Simulation summary

1. SnZnSe2 (#156), at 6 GPa: PET-OMAD-S+D3(BJ) (machine-learned potential) mean atomic volume 22 Å3/atom
2. Y9Al3SO2 (#164): LDA density of states N(E) averaged over approximately EF ± 0.4 eV 0.622 states/eV per atom
3. CaO (calcium oxide): rev-vdW-DF2 crystal density 3.365 g cm⁻³, average nearest-neighbor distance 2.401 angstrom, unit-cell parameter a 4.801 angstrom, average nearest-neighbor distance at the 3-coordinate Ca site 2.401 angstrom; vs expt.: density 3.34 g/cm³ (cubic, 298 K), a = 4.815 Å
4. In6S7 (hexaindium heptasulfide) (#11), -1.5% biaxial strain in the (001) plane: r2SCAN elastic strain energy 2.994 meV atom⁻¹, average in-plane normal stress (+ tensile, − compressive) -1.325 GPa